Task: estimate the r2SCAN meta-GGA result for a Zn atom (bonded to 3 O; to 4 O without the defect; 3.12 Å from the defect) at an O vacancy holding one H (charge +1; as H on metal; the missing O was bonded to 1 In and 3 Zn; nearest metals Zn at 1.9 Å, In at 1.9 Å, Zn at 2.0 Å, Zn at 3.1 Å and Zn at 3.2 Å) in low-density amorphous InGaZnO4 (4.75 g/cm³) (remark: not checked against measurements; a learned potential made the glass; without the cell's charged background, about 0.2 eV higher per unit of positive charge; with the core hole its sign may differ).
Answer: initial-state Zn 1s binding-energy shift (relative to its element's mean in the defect-free film) 0.90 eV and initial-state Zn 1s binding-energy shift (relative to the same atom without the defect) 0.28 eV

Q: What does r2SCAN meta-GGA give for a Zn atom (bonded to 4 O; 3.31 Å from the defect) at an O vacancy holding two H (charge 0; as two H on metals; the missing O was bonded to 1 Ga and 2 Zn; nearest metals Zn at 1.8 Å, Zn at 1.9 Å, Ga at 2.4 Å, Zn at 3.3 Å and Ga at 3.3 Å) in amorphous multicomponent oxide with In, Ga and Zn cations in a mole ratio of 1:1:4 (remark: not checked against measurements; a learned potential made the glass; with the core hole its sign may differ)?
A: The initial-state Zn 1s binding-energy shift (relative to its element's mean in the defect-free film) is 0.39 eV and the initial-state Zn 1s binding-energy shift (relative to the same atom without the defect) is -0.13 eV.

Task: estimate the r2SCAN meta-GGA result for a Zn atom (bonded to 4 O; 2.96 Å from the defect) at an O vacancy (charge +2; the missing O was bonded to 1 In, 1 Ga and 2 Zn; nearest metals Zn at 2.0 Å, Ga at 2.1 Å, In at 2.3 Å, Zn at 2.8 Å and Zn at 3.0 Å) in amorphous In-Ga-Zn oxide (In:Ga:Zn = 5:1:6) (remark: not checked against measurements; a learned potential made the glass; without the cell's charged background, about 0.2 eV higher per unit of positive charge; with the core hole its sign may differ).
Answer: initial-state Zn 1s binding-energy shift (relative to its element's mean in the defect-free film) 0.17 eV and initial-state Zn 1s binding-energy shift (relative to the same atom without the defect) 0.31 eV